r²SCAN gives a Hf-on-Ti substitution in Ti2Cr2AlC3 in No. 194 (Hf doping level: 25%) a near-Fermi-level density of states (DOS, window half-width ≈ 0.4 eV) of 0.380 states/eV per atom, a spin polarisation of the electronic states near the Fermi level of 33.98 %, a net μ_spin per cell of 7.537 μ_B and a maximum local spin moment of 2.083 μ_B.

HSEsol predicts that the (010) surface plane of La2ScTiO6 in No. 14 (11.3 Å thick) has a maximum local spin moment of 0.705 μ_B.

rMS-RPBEl predicts that corundum-type Ti2O3 in No. 167 (remark: doubtful: it includes the strain energy of another functional's geometry) has a formation energy per atom of -2.74 eV/atom. In the lab, it shows a formation enthalpy of -1536 kJ/mol (Al2O3 type).

SOGGA gives a Sb-on-Cu substitution in CaCu2O3 in No. 59 (1 out of 16) a near-Fermi-level density of states (DOS, window half-width ≈ 0.4 eV) of 0.319 states/eV per atom.

GGA-PBEsol gives an Ag-on-Cd substitution in rhombohedral UCdO4 (1 out of 4) a net μ_spin per cell of 1 μ_B and a maximum local spin moment of 0.370 μ_B.

BLYP gives a Pt-on-Ni substitution in Li2NiCuO4 in No. 10 (1 out of 4) (remark: doubtful: it includes the strain energy of another functional's geometry) a ΔE_sub of 0.68 eV.

HSEsol gives Fe6PtPdNi4 in No. 99 a near-Fermi-level density of states (DOS, window half-width ≈ 0.4 eV) of 0.427 states/eV per atom, a spin polarisation of the electronic states near the Fermi level of -49.29 % and a maximum local spin moment of 3.338 μ_B.

GGA-PBEsol gives La4Ru4AlGa in C2 a bulk modulus of 96 GPa.